Calculated properties

cubic calcium metasilicate perovskite / r²SCAN (remark: has imaginary modes) / most imaginary phonon frequency: -99 cm-1 / highest phonon frequency: 930 cm-1 / highest longitudinal phonon frequency at gamma: 900 cm-1
Ba3Ga2O6 (I4/mmm) / r²SCAN (remark: has imaginary modes) / most imaginary phonon frequency: -223 cm-1 / highest phonon frequency: 636 cm-1 / highest longitudinal phonon frequency at gamma: 636 cm-1
monoclinic Ta2W2O11 (#5) / r²SCAN (remark: has imaginary modes) / most imaginary phonon frequency: -31 cm-1 / highest phonon frequency: 1019 cm-1 / highest longitudinal phonon frequency at gamma: 1013 cm-1
ScPt2In (Fm-3m) / r²SCAN (remark: has imaginary modes) / most imaginary phonon frequency: -38 cm-1 / highest phonon frequency: 245 cm-1
cubic antiperovskite rubidium auride oxide / r2SCAN+rVV10 (remark: has imaginary modes) / most imaginary phonon frequency: -20 cm-1
cubic zinc sulfate (ZnSO4) (#216) / r²SCAN (remark: has imaginary modes) / most imaginary phonon frequency: -124 cm-1 / highest phonon frequency: 1288 cm-1 / highest longitudinal phonon frequency at gamma: 1280 cm-1
monoclinic MnGeOTe (#11) / r²SCAN (remark: has imaginary modes) / most imaginary phonon frequency: -185 cm-1 / highest phonon frequency: 565 cm-1 / highest longitudinal phonon frequency at gamma: 565 cm-1
monoclinic La4AgO7 (#12) / r²SCAN (remark: has imaginary modes) / most imaginary phonon frequency: -75 cm-1
monoclinic SrAgRu2O8 (#12) / r²SCAN (remark: has imaginary modes) / most imaginary phonon frequency: -71 cm-1
Na8SnSi6O18 (R-3m) / r²SCAN (remark: has imaginary modes) / most imaginary phonon frequency: -98 cm-1 / highest phonon frequency: 1182 cm-1 / highest longitudinal phonon frequency at gamma: 1182 cm-1
Ca2AgZnF8 (P-1) / r²SCAN (remark: has imaginary modes) / most imaginary phonon frequency: -77 cm-1 / highest phonon frequency: 496 cm-1 / highest longitudinal phonon frequency at gamma: 495 cm-1
alluaudite-type NaCdIn2(PO4)3 / r²SCAN (remark: has imaginary modes) / most imaginary phonon frequency: -35 cm-1 / highest phonon frequency: 1185 cm-1 / highest longitudinal phonon frequency at gamma: 1184 cm-1